At the HSE06 level, a La2CuZnSi2(11-20) slab in P-6m2 (slab thickness = 4.2 Å) shows a calculated VBM–CBM gap of 0.00 eV.
At the HSE06 level, a Ta3Au(110) slab in P4/mmm (slab thickness = 9.5 Å) shows a calculated VBM–CBM gap of 0.00 eV. Measurements on bulk Ta3Au (A15, Pm-3n) find a band gap of 0 eV (a metal, no gap).
At the PBEsol level, Cu2CdSiS4 in I-42m shows a calculated VBM–CBM gap of 1.04 eV. Measurements on Cu2CdSiS4 (orthorhombic, Pmn21) find a band gap of 2.45 eV.
According to B1WC, Zn3HgSe2Te2 in Amm2 has a calculated VBM–CBM gap of 1.32 eV.
At the rVV10 level, TaWO4 in Cm shows a calculated VBM–CBM gap of 0.00 eV.
According to PBEsol, Ag6SnBi in P4/mmm has a calculated VBM–CBM gap of 0.00 eV.
According to HISS+SOC, the (11-20) surface of SrCu2Se2 in P-3m1 (8.2 Å film) has a calculated VBM–CBM gap of 2.25 eV.
According to HSE06, a Hf2As(10-10) slab in P-62m (slab thickness = 12.5 Å) has a calculated VBM–CBM gap of 0.00 eV.
At the HSE12s level, an ultrathin sheet of InSiS3 in P-31m (3 layers thick) shows a calculated VBM–CBM gap of 2.59 eV.
At the HSE06 level, a Ca2PF(010) slab in Pmmn (slab thickness = 8.5 Å) shows a calculated VBM–CBM gap of 0.78 eV.
According to PBEsol, the (100) surface of Fe3Ni in Immm (8.6 Å film) has a calculated VBM–CBM gap of 0.00 eV.
At the sX-LDA level, a CsInBr2(001) slab in C2/c (slab thickness = 16.7 Å) shows a calculated VBM–CBM gap of 2.53 eV.